Calculated properties

[r²SCAN ΔSCF on r²SCAN+rVV10 geometries] amorphous Al2O3 with a surface OH density of 7.2 nm⁻², surface Al atom (bonded to 4 O, and to F of the adsorbate; 1.5 Å below the adsorbate-free surface's top heavy atom) beside reacted ClF3 (split into ClFO (with O from the slab, with no bond to the surface) and 2 × F (on Al)), coverage 0.90 per nm² (remark: its lab check passed, but had no case like this; one small patch, and a learned potential made the glass; the surface is metastable, as it has a lower form; its calibration, in a metal, may not carry over; other products may be lower): Al 2p3/2 binding energy (referenced to the vacuum level of the adsorbate-free surface, calibrated to one measured line) = 79.87 eV
[r²SCAN ΔSCF on r²SCAN+rVV10 geometries] pristine NiAl (110) facet, surface Al atom (bonded to 6 Ni and 2 Al, and to F of the adsorbate; 0.2 Å above the adsorbate-free surface's top heavy atom; one of 2 alike) beside intact adsorbed TiF4, coverage 1.08 per nm² (remark: its lab check passed, but had no case like this; its calibration, in a metal, may not carry over): Al 2p3/2 binding energy (referenced to the Fermi level, calibrated to one measured line) = 73.00 eV